When HfWTc2 in Fm-3m is calculated with DFT (r2SCAN), the mean energy of a set of vacancies is 2.71 eV.

We ran DFT (r2SCAN) on Li2CuGe in F-43m and found that its mean energy of a set of vacancies is 0.77 eV.

We ran r2SCAN+rVV10 on ScHfSb in P4/nmm and found that its mean energy of a set of vacancies is 1.87 eV.

When Ta2Si in I4/mcm is calculated with DFT (r2SCAN), the mean energy of a set of vacancies is 2.79 eV.

When ThBi in Fm-3m is calculated with r2SCAN+rVV10, the mean energy of a set of vacancies is 1.26 eV.

We ran DFT (r2SCAN) on ZrCoSi in Pnma and found that its mean energy of a set of vacancies is 2.58 eV.

We ran DFT (r2SCAN) on MnNi3Ge2 in P21/m and found that its mean energy of a set of vacancies is 0.78 eV.

When cubic Laves phase CaRh2 is calculated with r2SCAN+rVV10, the mean energy of a set of vacancies is 1.86 eV.

When Cu15Al4Sn in P4/mmm is calculated with DFT (r2SCAN), the mean energy of a set of vacancies is 0.20 eV.

When Ba3Zn2Ga in C2/c is calculated with DFT-PBEsol, the mean energy of a set of vacancies is 1.11 eV.

When ErCoSi2 in Cmcm is calculated with DFT (r2SCAN), the mean energy of a set of vacancies is 1.81 eV.

We ran DFT (r2SCAN) on TiV2Si6 in C222 and found that its mean energy of a set of vacancies is 2.51 eV.